Simulation summary

Formula & Symmetry & Case & Theory & Remark & Result \\
\hline
orthorhombic Ca2MnWN4 & Pmn2_1 & - & PBEsol+DMFT & - & largest lasting magnetic moment of any d shell in the paramagnetic regime 4.703 μB; largest instantaneous d-shell moment m_inst 4.736 μB \\
BaAl2Ti2O8 & P-3 & Si substituting for Al, 1 in 4 & PBEsol+DMFT & - & largest lasting magnetic moment of any d shell in the paramagnetic regime 0.965 μB; largest instantaneous d-shell moment m_inst 1.370 μB \\
CrPO5 & P4/n & sheet, 1 layer & PBEsol+DMFT & - & largest lasting magnetic moment of any d shell in the paramagnetic regime 1.046 μB; largest instantaneous d-shell moment m_inst 1.809 μB \\
wolframite-type NiMoO4 & P2/c & (001) surface, 4.9 Å film & PBEsol+DMFT & not the ground state & largest lasting magnetic moment of any d shell in the paramagnetic regime 1.833 μB; largest instantaneous d-shell moment m_inst 1.890 μB \\
cubic FeCo2Ga & Fm-3m & Pd replacing Co, sublattice concentration 1/16 & PBEsol+DMFT & - & largest lasting magnetic moment of any d shell in the paramagnetic regime 2.622 μB; largest instantaneous d-shell moment m_inst 2.814 μB \\
tetragonal dicobalt boride & I4/mcm & Be replacing Co, sublattice concentration 1/16 & PBEsol+DMFT & - & largest lasting magnetic moment of any d shell in the paramagnetic regime 0.453 μB; largest instantaneous d-shell moment m_inst 1.492 μB \\
hexagonal Ta2VN3 & P-6m2 & C replacing N (next to 6 Ta), sublattice concentration 1/12 & PBEsol+DMFT & - & largest lasting magnetic moment of any d shell in the paramagnetic regime 0.105 μB; largest instantaneous d-shell moment m_inst 1.686 μB \\
SrFeO6I & P312 & S substituting for I, 1 in 6 & PBEsol+DMFT & not the ground state & largest lasting magnetic moment of any d shell in the paramagnetic regime 4.695 μB; largest instantaneous d-shell moment m_inst 4.723 μB \\
monoclinic Co5Ni & Pm & - & PBEsol+DMFT & - & largest lasting magnetic moment of any d shell in the paramagnetic regime 0.859 μB; largest instantaneous d-shell moment m_inst 1.631 μB; quasiparticle mass renormalisation 2.226 \\
MoInO4 & C2/c & - & PBEsol+DMFT & - & largest lasting magnetic moment of any d shell in the paramagnetic regime 0.674 μB; largest instantaneous d-shell moment m_inst 1.625 μB; quasiparticle mass renormalisation 2.317 \\
CoWP2 & P63/mmc & - & PBEsol+DMFT & - & largest lasting magnetic moment of any d shell in the paramagnetic regime 0.068 μB; largest instantaneous d-shell moment m_inst 1.313 μB \\
dittmarite-type KH2NiPO5 & - & (100) slab, d_slab = 11.0 Å & PBEsol+DMFT & - & largest lasting magnetic moment of any d shell in the paramagnetic regime 1.886 μB; largest instantaneous d-shell moment m_inst 1.916 μB \\
monoclinic V2Fe3S4 & Cm & - & PBEsol+DMFT & - & largest lasting magnetic moment of any d shell in the paramagnetic regime 1.383 μB; largest instantaneous d-shell moment m_inst 2.146 μB; quasiparticle mass renormalisation 2.125 \\
trigonal Co2In3 & P-3m1 & (10-10) slab, d_slab = 11.3 Å & PBEsol+DMFT & - & largest lasting magnetic moment of any d shell in the paramagnetic regime 0.916 μB; largest instantaneous d-shell moment m_inst 1.565 μB; quasiparticle mass renormalisation 2.018 \\
orthorhombic RuIrCo3 & Imm2 & (010) slab, d_slab = 3.5 Å & PBEsol+DMFT & - & largest lasting magnetic moment of any d shell in the paramagnetic regime 1.161 μB; largest instantaneous d-shell moment m_inst 1.737 μB; quasiparticle mass renormalisation 2.807 \\
L21 Zr2TiAl & - & - & PBEsol+DMFT & - & largest lasting magnetic moment of any d shell in the paramagnetic regime 1.222 μB; largest instantaneous d-shell moment m_inst 1.937 μB \\